DFT results

With HSE06, we obtain for the silicon interstitial (Si_{i}) in gallium aluminum phosphide (Ga3AlP4) (P-43m) (alloy with an ordered atomic arrangement) (remark: a lower state may be missing; the guest may have taken a host atom's site; a charge may not be stable; this method missed its lab check) a q_min (lowest stable charge state) of -2 e.

With HSE06, we obtain for interstitial Pd in CaF2 (Fm-3m) (remark: a lower state may be missing; a further charge may be stable; this method missed its lab check) a q_min (lowest stable charge state) of -2 e.